Simulation summary

α-Al2O3 (R-3c), C on Al's site next to Mg on Al's site, charge +1, spin 1/2, about C1 symmetry / PBEsol on HSE06 geometries / combined contribution of all aluminum atoms to the net spin magnetisation: 0.00 electrons / combined contribution of all carbon atoms to the net spin magnetisation: 0.00 electrons / combined contribution of all magnesium atoms to the net spin magnetisation: 0.00 electrons / combined contribution of all oxygen atoms to the net spin magnetisation: 1.00 electrons
w-aluminum nitride, Hf_Al–H_i pair, charge state -1, total spin 1/2, approximate point group C1 / r2SCAN on HSE06 geometries / combined contribution of all aluminum atoms to the net spin magnetisation: 0.36 electrons / combined contribution of all hydrogen atoms to the net spin magnetisation: 0.00 electrons / combined contribution of all hafnium atoms to the net spin magnetisation: 0.30 electrons / combined contribution of all nitrogen atoms to the net spin magnetisation: 0.33 electrons
HZO (HfZrO4) (Pc, no. 7), Al_Zr–N_O pair, polar orthorhombic polymorph, (001) planes occupied alternately by hafnium and zirconium, net charge +1, electron spin 1/2, at the oxygen position averaging 2.11 Å from 1 Hf and 2 Zr, symmetry close to C1 / r2SCAN on HSE06 geometries / combined contribution of all aluminum atoms to the net spin magnetisation: -0.01 electrons / combined contribution of all hafnium atoms to the net spin magnetisation: 0.00 electrons / combined contribution of all nitrogen atoms to the net spin magnetisation: 0.80 electrons / combined contribution of all oxygen atoms to the net spin magnetisation: 0.19 electrons / combined contribution of all zirconium atoms to the net spin magnetisation: 0.01 electrons
cubic diamond (carbon), Al_C–V_C pair, charge state -2, total spin 1/2, point group close to C2h / PBEsol on HSE06 geometries (remark: not a gapped ground state in this method) / combined contribution of all aluminum atoms to the net spin magnetisation: 0.04 electrons / combined contribution of all carbon atoms to the net spin magnetisation: 0.96 electrons
β-Ga2O3 (C2/m), Al on Ga's site next to Fe on Ga's site, charge +1, spin 2, on the Ga site with 6 O at a mean 2.00 Å and the Ga site with 6 O at a mean 2.00 Å, about C1 symmetry / DD-PBE0 on HSE06 geometries (remark: the ground state is unsure) / combined contribution of all aluminum atoms to the net spin magnetisation: 0.00 electrons / combined contribution of all iron atoms to the net spin magnetisation: 3.67 electrons / combined contribution of all gallium atoms to the net spin magnetisation: 0.03 electrons / combined contribution of all oxygen atoms to the net spin magnetisation: 0.30 electrons
Si2N2O (Cmc21), Al on Si's site next to N on O's site, charge 0, spin 1, about C1 symmetry / DD-PBE0 on HSE06 geometries / combined contribution of all aluminum atoms to the net spin magnetisation: -0.01 electrons / combined contribution of all nitrogen atoms to the net spin magnetisation: 1.99 electrons / combined contribution of all oxygen atoms to the net spin magnetisation: 0.01 electrons / combined contribution of all silicon atoms to the net spin magnetisation: 0.01 electrons
hexagonal lanthanum oxide (P-3m1, no. 164), Al_La–H_i pair, charge state 0, total spin 1/2, approximate point group C1 / PBEsol on HSE06 geometries (remark: this charge is never the stable one; the cell is far too small for this state) / combined contribution of all aluminum atoms to the net spin magnetisation: 0.00 electrons / combined contribution of all hydrogen atoms to the net spin magnetisation: 0.00 electrons / combined contribution of all lanthanum atoms to the net spin magnetisation: 0.58 electrons / combined contribution of all oxygen atoms to the net spin magnetisation: 0.41 electrons
cubic Y2O3 (Ia-3), Al on Y's site next to N on O's site, charge 0, spin 1/2, on the Y site with 6 O at a mean 2.28 Å, about C1 symmetry / PBEsol on HSE06 geometries / combined contribution of all aluminum atoms to the net spin magnetisation: -0.01 electrons / combined contribution of all nitrogen atoms to the net spin magnetisation: 0.80 electrons / combined contribution of all oxygen atoms to the net spin magnetisation: 0.18 electrons / combined contribution of all yttrium atoms to the net spin magnetisation: 0.02 electrons
α-quartz germanium dioxide, Al_Ge–Al_Ge pair, charge state -1, total spin 1/2, approximate point group C1 / HSE06 / combined contribution of all aluminum atoms to the net spin magnetisation: -0.01 electrons / combined contribution of all germanium atoms to the net spin magnetisation: 0.00 electrons / combined contribution of all oxygen atoms to the net spin magnetisation: 1.01 electrons